Crystal, Space group, Theory, Theoretical minimum direct band gap [eV]
In₄S₂Se₃Te, Pm, r2SCAN+D3(BJ), 0.734